hydroxyl-covered monoclinic HfO$_2$($\bar{1}$11) with OH densities of 2.3 nm⁻² (terminal) and 2.3 nm⁻² (bridging), surface Hf atom (bonded to 6 O, and to O of the adsorbate; 1.6 Å below the adsorbate-free surface's top heavy atom) beside the adsorbed product of the step O-H* + O-Zr(OH)3* → (O)2Zr(OH)2* + H2O (earlier: ZrCl4 binds at O-H and loses Cl as HCl, then H2O replaces the grafted group's Cl with OH, releasing HCl (three times)), coverage 0.76 per nm² | r²SCAN ΔSCF on r²SCAN+rVV10 geometries (remark: its lab check passed, but had no case like this; its calibration, in a metal, may not carry over; the product may have lower forms; less sure for a transition metal in a compound) | E$_B$(Hf 4f7/2) (adsorbate-free surface E$_{vac}$ = 0, calibrated to one experimental line) 21.60 eV